With r²SCAN, we obtain for Sr4V2CO9 (Imm2) a magnetic moment of 0.2 Bohr magnetons per atom.
Calculations on AlH3 (R-3c) (+2% uniaxial strain along [0001]) with GGA-PBE yield a strain-induced change in total energy of 1.026 meV/atom and a longitudinal stress in uniaxial tension (+) or compression (−) of 2.108 GPa.